First-principles data

* dimerized Si(100) (2×1) with a monolayer of Cl, one on each dimer atom, surface Si atom (bonded to Cl and 2 Si, and to O of the adsorbate; 1.9 Å below the adsorbate-free surface's top heavy atom) beside reacted acetone (inserted into a surface Si-Si bond), adsorbate coverage of 0.85 per nm²: r2SCAN+rVV10 (remark: other products may be lower) r(Si-Cl) 2.04 Å, shortest Si–Si bond length 2.32 Å, longest Si–Si bond length 2.38 Å, interatomic distance of the Si-O bond (substrate to adsorbate) 1.64 Å
* (101)-oriented alpha-cristobalite SiO₂ with 4.9 Q3 Si-OH surface sites per nm², band of the umbrella of CH3 bonded to N (2 modes per cell) at the reacting site after the step O-H* + Mo(NtBu)2(NMe2)2 → O-Mo(NtBu)2(NMe2)* + HNMe2, cell covering 1.6 square nanometres: r2SCAN+rVV10 (remark: such values missed their lab check in r2SCAN+rVV10; the product may have lower forms) ω_harm (lowest mode of the band) 1423 cm-1, position of the band's highest-lying mode in the harmonic approximation 1448 cm-1
* elementary step *CH₃C(O)₂CHC(CH₃)O → *acac + *O over Ir(211), acac: acetylacetonate: optB88-vdW//rev-vdW-DF2 (remark: the same calculation in rev-vdW-DF2 missed its lab check) transition-state energy relative to the adsorbed reactant 0.27 eV
* the gas-phase reaction Cd(NEt2)2 → Cd(NHEt)(NEt2) + C2H4: PBE0-D3(BJ) (remark: not checked against measurements; a lower saddle may have been missed) enthalpy of activation at 298 K (one step) 240.4 kJ/mol, STS − S_reactants at 298 K and 1 bar, single step -1 J/(mol K)
* amorphous Si3N4 with 4.3 NH2 and 4.3 NH per nm², bis(diethylamino)silane adsorbed, 2.33 nm² cell: r2SCAN+rVV10 (remark: one patch of a glass that a learned potential made; the slab has a lower form) shortest adsorbate–surface N–H distance (N of the adsorbate, H of the surface) 2.17 Å, net Bader charge on the adsorbed molecule 0.00 e
* clean W-terminated WC(0001) surface with an adsorbed Al_3 cluster, most stable isomer lying flat on the surface: r2SCAN+rVV10 r_min(Al-Al) within the cluster 2.59 Å, minimum distance to surface W atoms 2.64 Å, Bader charge transfer from the cluster to the support (positive when the cluster loses electrons) 1.34 e, net Hirshfeld spin moment of the cluster 0.4 Bohr magnetons, adhesion energy relative to the free cluster frozen in its supported geometry (positive = bound) 8.73 eV
* tetragonal pentatungsten trisilicide (W₅Si₃) in I4/mcm, No. 140, Si–vacancy pair on the W sublattice: r²SCAN (remark: not checked against measurements; a lower path may exist) ΔVm (c axis) -3.3 Å³, magnitude of the imaginary frequency at the saddle point along c 3.2 THz
* the gas-phase dissociative electron attachment e⁻ + Hf(SiH3)(OMe)3 → Hf(OMe)3⁻ + SiH3: r2SCAN-D4//ωB97X-D3(BJ) (remark: not checked against measurements) thermochemical reaction threshold ΔE(0 K) 2.50 eV
* amorphous 2:1:1 indium-gallium-zinc oxide, O atom (bonded to 3 In; 3.80 Å from the defect) at an O vacancy holding two H (charge +2; as one H on metal and a hydroxyl; the missing O was bonded to 2 In and 2 Zn; nearest metals Zn at 1.9 Å, In at 2.2 Å, In at 2.2 Å, Zn at 2.6 Å and Zn at 3.5 Å): r²SCAN (remark: not checked against measurements; a learned potential made the glass; without the cell's charged background, about 0.2 eV higher per unit of positive charge; with the core hole its sign may differ) O 1s binding energy shift without final-state effects, relative to the O average in the defect-free film -0.30 eV, O 1s binding energy shift in the initial-state approximation, relative to the same atom without the defect 0.16 eV
* cubic ruthenium monosilicide (RuSi) in Pm3̄m, No. 221, substitutional Ge on the Ru site: GGA-PBEsol (remark: not checked against measurements) defect formation energy relative to the lowest-energy Ge site at the Ru-rich limit where a native defect becomes spontaneous 4.10 eV, defect formation energy relative to the lowest-energy Ge site at the Si-rich limit where a native defect becomes spontaneous 0.99 eV, relative formation energy of Ge (most stable site = 0) at chemical potentials midway between the two limits 2.55 eV
* Ag adatom on free-standing 1L 1H-MoSe₂ with one V_Mo point defect: rev-vdW-DF2 on r2SCAN+rVV10 geometries (remark: the same calculation in r2SCAN+rVV10 missed its lab check) binding energy at the most stable site, relative to the free atom (positive = bound) 3.03 eV, lowest-energy-site energy with respect to an adatom on the pristine monolayer -2.34 eV
* amorphous 3:1:2 indium-gallium-zinc oxide, O atom (neighbours Zn at 2.07 Å (which has 4 O), In at 2.15 Å (5 O), In at 2.20 Å (5 O), In at 2.25 Å (5 O); 3.34 Å from the defect) at an O vacancy (charge +2; the missing O was bonded to 3 In and 1 Zn; nearest metals Zn at 1.9 Å, In at 1.9 Å, In at 2.6 Å, In at 2.9 Å and In at 3.0 Å): r2SCAN with a full core hole (remark: such values missed their lab check; a learned potential made the glass) E_onset(with defect) − E_onset(without defect) for the same atom's O K-edge absorption 0.62 eV, O K-edge absorption centroid shift relative to the same atom without the defect -0.30 eV
* rock-salt ZnO doped with 25 at.% Mg (cation basis), fully relaxed, single Zn₃₆Mg₁₂O₄₈ SQS: GGA-PBEsol (remark: the same calculation in HSE06 missed its lab check) computed energy gap (counting any defect levels) 1.44 eV
* clean (0001) surface of ruthenium, bis(ethylcyclopentadienyl)ruthenium adsorbed on a full inhibitor layer of diethyl disulfide (bound by Et2S2 → 2 C2H5S*; 2.5 per nm²), cell footprint 1.57 nm²: r2SCAN+rVV10 d_min(H_molecule–H_inhibitor) 2.28 Å, vertical distance of the precursor's Ru above the undisturbed layer's highest heavy atom 3.3 Å, net Bader charge on the adsorbed molecule 0.01 e
* gas-phase dissociative ionization e⁻ + Hf(EtCp) → Hf + EtCp⁺ + 2 e⁻: r2SCAN-D4//ωB97X-D3(BJ) (remark: not checked against measurements; an atom's spin-orbit lowering may be too small; a ground state's spin is unsure) thermochemical reaction threshold ΔE(0 K) 11.96 eV
* baddeleyite-type hafnia, substitutional Ti on the Hf site: HSE (remark: this method missed its lab check on levels) emission linewidth at 300 K for hole capture by the -1 charge state 0.69 eV
* Cu_5 cluster supported on a MoS₂ monolayer, lowest-energy non-flat-lying structure: r2SCAN+rVV10 r_min(Cu-Cu) within the cluster 2.31 Å, minimum distance to surface S atoms 2.16 Å, Bader charge transfer from the cluster to the support (positive when the cluster loses electrons) 0.64 e, net Hirshfeld spin moment of the cluster 0.3 Bohr magnetons, adhesion energy relative to the free cluster frozen in its supported geometry (positive = bound) 3.73 eV
* an isolated pair of neutral Ni and Te atoms, lowest electronic state found, relative to the separate atoms: scalar-relativistic r2SCAN (remark: not checked against measurements) E_int at R = 2.2 Å -3.020 eV
* wurtzite cadmium sulphide in P6₃mc, No. 186, substitutional F on the S site: HSE (remark: this method missed its lab check) highest stable charge q 1 e, lowest stable net charge 0.00 e
* SiCH₂CHCH₂ adspecies on the Si-terminated (011) surface of IrSi (cell axes b < a < c): rev-vdW-DF2 net QTAIM charge on the adsorbate -0.40 e, change in work function due to adsorption of one adsorbate per 1.57 nm² -0.36 eV, highest adsorbate normal-mode frequency (harmonic approximation) 2998 cm-1
* single gas-phase pair of neutral V and Hg atoms, lowest-lying state found, central collision (b = 0), energy in the centre-of-mass frame: scalar-relativistic ωB97M-V (remark: not checked against measurements) distance of closest approach at 1000 eV 0.648 Å, distance of closest approach at 3000 eV 0.4639 Å
* amorphous InGaZnO₄ with a low mass density of 4.75 g cm⁻³, In atom (bonded to 4 O; 2.56 Å from the defect) at interstitial H (charge -1; as a hydroxyl; nearest metals Zn at 2.3 Å, In at 2.6 Å, In at 2.7 Å, In at 2.8 Å and Ga at 2.9 Å): r²SCAN (remark: not checked against measurements; a learned potential made the glass; metals trap two of the electrons, and in HSE06 such forms are almost never as stable as charge +1; includes a lasting rearrangement of the glass; without the cell's charged background, about 0.2 eV higher per unit of positive charge; with the core hole its sign may differ) In 1s binding energy shift without final-state effects, relative to the In average in the defect-free film 0.21 eV, In 1s binding energy shift in the initial-state approximation, relative to the same atom without the defect -0.02 eV
* ZnF₂(110), reaction Zn* + F* + Sn(acac)2(g) → Zn(acac)* + SnF(acac)(g) at a top Zn atom (originally bonded to 5 F), simulation cell with a 1.65 nm² cross-section parallel to the surface: r2SCAN+rVV10 (remark: not checked against measurements) reaction energy of the ligand uptake step -0.67 eV
* the reaction C2H6* → C2H5* + H* on Al/Co-terminated CoAl(110): RPBE//rev-vdW-DF2 TS energy vs. gas-phase reactant 1.02 eV